DFT results

| Compound | Space group | Case | Method | Remark | Mean voltage with Li down to 1.5 V by the RPA [V] |
|---|---|---|---|---|---|
| calcite-type NiCO₃ | - | reaction: cathode_Li | the RPA on a reaction (on r2SCAN's orbitals) | - | 2.69 |
| CoAsO₄ | I4₁md | reaction: cathode_Li | the RPA on a reaction (on r2SCAN's orbitals, with some energies from r2SCAN+U) | from its rivals | 3.13 |